First-principles data

[rSCAN] ordered KTa₀.₅Nb₀.₅O₃ (Pm), P_O (site 5 of 6), 16.7% P (remark: doubtful: the moment doesn't fit the electron count, so bands are partly filled on this k-mesh): net magnetic moment of the simulation cell (spin only) = 0.667 μ_B, largest local magnetic moment (spin contribution) = 0.296 μ_B
[DFT (PBEsol)] GaNO₄ (I4̄), Sn_Ga, 1 in 4: net magnetic moment of the simulation cell (spin only) = 0.999 μ_B, largest local magnetic moment (spin contribution) = 0.299 μ_B